Computed values

Within HSE06-D3(BJ)//r2SCAN+rVV10, the reaction O-H* + MoO2Cl2 → O-MoO2Cl* + HCl at a full inhibitor layer of HCOOH (bound by HCOOH + OH* → CHO2* + H2O; 4.1 per nm²), less one molecule per cell, on amorphous SiO₂ with 4.1×10¹⁴ OH/cm² (cell footprint 1.45 nm²) (remark: not checked against measurements; one patch of a glass that a learned potential made; the slab has a lower form) is found to have a TS energy relative to separated reactants of 0.37 eV, an activation energy from the adsorbed state of 1.50 eV, an energy of the adsorbed products relative to the separated reactants of -0.19 eV and a ΔE_r for non-interacting reactants going to non-interacting products of 0.26 eV. The reaction Hf(MeCp)2Me2 → HfC13H15* + H* + H* + CH3* (in which further bonds part too; Hf(MeCp)2Me2 = dimethylbis(methylcyclopentadienyl)hafnium) on bare W(110) (1.13 nm² cell) was studied in RPBE//r2SCAN+rVV10 (remark: r2SCAN+rVV10 missed its lab check on barriers; a higher saddle may lie on the way; crowded by its periodic images; other bonds change too), where its TS energy relative to separated reactants equals 0.84 eV.